Task: estimate the r2SCAN-D4//ωB97X-D3(BJ) result for the gas-phase dissociative electron attachment e⁻ + TaF5(NMe3) → TaF4(NMe3)⁻ (as loosely held pieces) + F (remark: not checked against measurements).
Answer: thermodynamic threshold energy at 0 K 5.64 eV

Q: What does ωB97M-V//ωB97X-D3(BJ) give for the gas-phase dissociative ionization e⁻ + NHMe → CH2=NH⁺ + H + 2 e⁻ (parent molecule: methylaminyl radical) (remark: not checked against measurements)?
A: The thermodynamic threshold energy at 0 K is 11.14 eV.

Q: What does ωB97M-V//r2SCAN+rVV10 give for tricarbonyl(trimethylenemethane)ruthenium adsorbed on a full inhibitor layer of butyltrihydroxysilane (bound by Si(nBu)(OH)3 → SiC4H11O3* + H*; 2.8 per nm²) on amorphous SiO2 with a methylated surface, used as a model of SiOCH, having 2.8 Si-CH3 and 1.4 OH per square nanometer (1.45 nm² supercell) (remark: not checked against measurements; one patch of a glass that a learned potential made; the slab may have a lower form)?
A: The ΔE_ads for the molecularly adsorbed state (negative = stable) is -0.68 eV.

Q: What does DFT-PBEsol give for the band of the Ge-H stretch of GeH2 bonded to two Si (the higher in wavenumber of 2 such; one mode per cell) at the reacting site before the step H* + H* → H2(g) (with one atom from each of two neighbouring top atoms that aren't dimerised (SiH-H and GeH-H); each site atom also has an outer H) on H-passivated Si(001)-2×1 (cell area 2.4 nm²) (remark: not checked against measurements; rough, from few k-points)?
A: The total in-plane IR intensity per cell (both components added) is 160 km/mol.

Q: What does ωB97M-V/SMD//B3LYP-D4 with no outer waters give for the aqueous conversion of [Bi(C6H5O7)(H2O)4] (distorted capped trigonal prismatic, singlet, ligand bound by 1 alcohol O and 2 carboxyl O, protonated at carboxyl O) to [Bi(C6H5O7)(H2O)3] (octahedral, singlet, ligand bound by 1 alcohol O and 2 carboxyl O, protonated at carboxyl O) (balanced by liquid water; ligand, in any protonation state: citrate) (remark: not checked against measurements)?
A: The standard Gibbs energy change at 25 °C is -5.1 kJ mol⁻¹.

Task: estimate the DFT-r2SCAN result for a Zn atom (bonded to 4 O; 2.36 Å from the defect) at interstitial H (charge +1; as a hydroxyl; nearest metals Zn at 2.4 Å, Zn at 2.5 Å, Zn at 2.6 Å, Ga at 2.6 Å and In at 2.6 Å) in a-InGaZnO4 cooled at a rate of 270 × 10¹² K/s (remark: not checked against measurements; a learned potential made the glass; without the cell's charged background, about 0.2 eV higher per unit of positive charge; with the core hole its sign may differ).
Answer: ΔE_B(Zn 1s, initial state) with respect to the pristine-film Zn average 0.30 eV and defect-induced initial-state shift in the Zn 1s binding energy of the same atom 0.08 eV

Task: estimate the RPBE ΔSCF on r2SCAN+rVV10 geometries result for a C atom (bonded to 3 H and N; one of 6 alike) of intact adsorbed ZrCp(NMe2)3 on bare Ru(0001) (coverage 0.99 per nm²) (remark: its lab check passed, but had no case like this).
Answer: C 1s core-level binding energy (CLBE, Fermi-level reference, aligned to one measured peak) 285.50 eV

Q: What does r2SCAN+rVV10 give for a C atom (in C2H6N; bonded to 3 H and N; one of 2 alike) of the adsorbed product of the step SiMe3(NMe2) → SiMe3* + NMe2* on clean β-Si3N4(0001) slab (adsorbed at an areal density of 0.67/nm²) (remark: the surface is metastable, as it has a lower form; the product may have lower forms)?
A: The minimum bond distance r_min(C–H) is 1.09 Å, the max. C-H bond distance is 1.10 Å, the d_C-N is 1.45 Å and the vertical distance above the highest heavy atom of the adsorbate-free surface is 2.2 Å.